DFT results

a rock-salt lead sulfide(001) slab (15.0 Å thick layer) was studied in DFT (PBE), where its computed min. direct gap equals 0.879 eV. In the lab, bulk PbS (rocksalt, Fm-3m) shows a smallest direct gap of 0.41 eV (300 K).
NaPt2Se3 in P63mc was studied in vdW-DF (remark: doubtful: it includes the strain energy of another functional's geometry), where its E_form equals -0.47 eV per atom.